dication [Cu(OH)(H2O)5]²⁺ in water, octahedral, triplet
functional: B3LYP-D4/C-PCM with no outer waters
remark: a ligand is largely a radical, so the oxidation state is only formal
shortest Cu–Ow bond distance: 2.013 Å
maximum Cu–O distance to coordinated water: 2.285 Å
Cu–OH bond length: 2.413 Å